{"compound": "orthorhombic Si2P2S", "space_group": "Imm2", "method": "r2SCAN", "shear modulus [GPa]": 37, "Young's modulus (Y) [GPa]": 89}
{"compound": "tetragonal Tc2CuIn8", "space_group": "P4/mmm", "method": "r2SCAN", "shear modulus [GPa]": 49, "Young's modulus (Y) [GPa]": 125}
{"compound": "cubic Ag3VTe4", "space_group": "P-43m", "method": "r²SCAN+rVV10", "shear modulus [GPa]": 8, "Young's modulus (Y) [GPa]": 22}
{"compound": "wurtsalt ZnZrN2", "method": "r2SCAN", "shear modulus [GPa]": 88.6, "Young's modulus (Y) [GPa]": 231}
{"compound": "Zr5Si4O2S4", "space_group": "I4mm", "method": "r2SCAN", "shear modulus [GPa]": 90, "Young's modulus (Y) [GPa]": 224}
{"compound": "cubic V2W", "space_group": "Fd-3m", "method": "r2SCAN", "shear modulus [GPa]": 101, "Young's modulus (Y) [GPa]": 267}
{"compound": "rhombohedral CdGe6Te7", "space_group": "R3", "method": "r²SCAN+rVV10", "shear modulus [GPa]": 18, "Young's modulus (Y) [GPa]": 46}
{"compound": "cubic Li3TaTe4", "space_group": "P-43m", "method": "r2SCAN", "shear modulus [GPa]": 4, "Young's modulus (Y) [GPa]": 11}